According to binary-encounter-Bethe (BEB) theory on Hartree-Fock orbitals with an ωB97M-V threshold, gaseous HfI(NMe2)3 (name: tris(dimethylamido)iodohafnium) (remark: not checked against measurements; Hartree-Fock's electronic state may differ from DFT's) has a maximum total ionisation cross section by electron impact of 32.4 Å² and an incident electron energy at maximum ionization cross section of 71 eV.